lithium gallium nitride (Ia-3), biaxially strained by -3% in the (110) plane
functional: r2SCAN
static permittivity: 10

Co3Zn4 (R-3m), with the lattice vectors of Ir3Zn4
functional: r2SCAN
remark: doubtful: a control may not isolate what it is meant to, or may not be quite as described
net moment: 0.7 μB per atom

cesium vanadium trichloride (P63/mmc), +1.5% equibiaxial strain in (0001), other strain components zero
functional: HSE06
remark: doubtful: the run may have ended in a false, metastable or unconverged electronic or spin state
largest spin moment on one atom: 2.096 μB
experiment: unstrained CsVCl3 (CsNiCl3 type, P63/mmc): ordered moment = 1.97 μB (for V)

C8H6N2O2Se4 (P-1)
functional: HSE06+D3(BJ)
energy of formation: -0.1 eV per atom

Zr2FeIr2CoAl2 (P-4m2)
functional: r2SCAN
volume: 15 Å³ per atom

U2AsN2 (P-3m1)
functional: r2SCAN
bulk modulus: 133 GPa

Hf2FeAl (P4/mmm), spin-parallel state
functional: PBEsol
remark: doubtful
density of states within about 0.4 eV of the Fermi level: 0.646 states/eV per atom

Ti2Mo (C2/m)
functional: HSE06
calculated band gap: 0.0 eV

kesterite copper zinc silicon sulfide, with the lattice vectors of Cu2ZnGeS4
functional: PBEsol
bulk modulus: 77 GPa

Ag2Li2TiS4 (I-42m), -1% strain applied along the [001] axis
functional: HSE06
onset of strong absorption (10 per μm): 3.348 eV
reflectance at 589 nm: 17.27 %
refractive index at 589 nm: 2.422
extinction coefficient at 589 nm: 0.000
refractive index at 193 nm: 1.474
extinction coefficient at 193 nm: 0.972

ScIn3S6 (R32), R32 site ordering, fraction of unlike pairs = 50%
functional: PBEsol
energy of formation: -0.9 eV per atom

Al7NP6 (I-4m2)
functional: r2SCAN
volume: 19 Å³ per atom